Sr<sub>3</sub>AsBi (Pmmn) by PBEsol → hole eff. mass (directional harmonic avg.) 0.704 m0, polycrystalline shear modulus in the Voigt-Reuss-Hill approximation 20.22 GPa, VRH Young's modulus 50.54 GPa, Poisson's ratio ν<sub>H</sub> in the Hill approximation 0.249, longitudinal wave velocity of the polycrystalline aggregate 3.426 km/s
CsRbPuO2Br4 (Cm) by MACE-MPA-0 (machine-learned potential) → bulk modulus K 12 GPa
Au<sub>2</sub>BaSi(110) slab (I4<sub>1</sub>/amd), t<sub>film</sub> = 9.4 Å by LDA (remark: doubtful: it includes the strain energy of another functional's geometry) → surface energy σ 0.56 J m⁻²
TiAg<sub>2</sub>BaF<sub>8</sub> (P2/m), point defect V<sub>F</sub><sup>×</sup> (1-fold site), 36 atoms/cell by HISS (remark: doubtful) → calculated largest E<sub>g</sub> near the Fermi energy 2.877 eV
ZnTl<sub>2</sub>F<sub>4</sub>(100) slab (I4/mmm), t<sub>film</sub> = 4.1 Å by HSE06 → calculated minimum direct energy gap 5.773 eV
In4PAs2Sb (I-42m), (100) surface, 12.3 Å film by HSE06 → calculated E<sub>gap</sub> 0.00 eV
NbCo2Al3 (P4/mmm), (110) surface, 8.0 Å film by r2SCAN → workfunction 4.56 eV
Ga<sub>2</sub>In<sub>4</sub>Te<sub>3</sub>Se<sub>3</sub> (Cm) by HISS → calculated minimum direct energy gap 1.231 eV
AuSrAs (P6<sub>3</sub>/mmc), point defect Cu<sub>i</sub><sup>×</sup>, 24 atoms/cell by r2SCAN → max. displacement of host atoms 0.410 Å
ordered LaSe<sub>0.25</sub>S<sub>0.75</sub> (Pm-3m) by PBEsol → atomic volume 25.2 Å³/atom
yttrium fluoroselenide (P6<sub>3</sub>/mmc), point defect As<sub>Se</sub>, substitution level 1/8 by LAK (remark: doubtful: the moment doesn't fit the electron count, so bands are partly filled on this k-mesh) → cell spin magnetic moment 0.852 μ_B, largest local spin magnetic moment μ<sub>spin</sub> 0.277 μ_B
K3PtH5 (P4/mbm), Ag substituting for Pt, 1 in 4 by PBEsol → cell spin magnetic moment 1 μ_B, largest local spin magnetic moment μ<sub>spin</sub> 0.205 μ_B
Sn2GeSi2 (C2/m), (001) surface, 11.5 Å film, hydrogen-capped by HSEsol (remark: doubtful: this k-mesh is coarse for a metal) → IP 4.69 eV
Zr2Cu2GeSiSb2 (P-4m2), neutral Cu-on-Zr antisite, 32-atom cell, from the pure elements by SevenNet-l3i5 (machine-learned potential) → E<sub>f</sub> 2.38 eV
Zn<sub>3</sub>Hf<sub>2</sub> (Cmcm) by HSE06 (remark: doubtful: it includes the strain energy of another functional's geometry) → formation energy per atom -0.19 eV/atom
AuPd<sub>7</sub> (Fm-3m), point defect Cu<sub>Pd</sub> (next to 2 Au and 10 Pd), substitution level 1/28 by PBEsol → lattice parameter along the a axis 7.791 Å, average distance from the dopant site to its 12 nearest neighbors 2.725 Å, change in cell volume per atom -0.581 %